We ran HSE06 on antimony incorporated on the tungsten sublattice in WAlO₄ in C2/m, No. 12 (sublattice concentration 1/6) (remark: doubtful: it includes the strain energy of another functional's geometry) and found that its substitution energy E_sub is 3.11 eV.
We ran LDA on a neutral iron antisite on the germanium site in Ti₆FeGe₂ in P6̄2m, No. 189 (periodic cell with 27 atoms) and found that its electronic density of states near the Fermi level (within about 0.4 eV) is 1.158 states/eV per atom, its spin polarisation in the vicinity of the Fermi level is 2.23 %, its net spin magnetisation per cell is 1.325 μ_B and its max. atomic spin moment ms is 1.456 μ_B.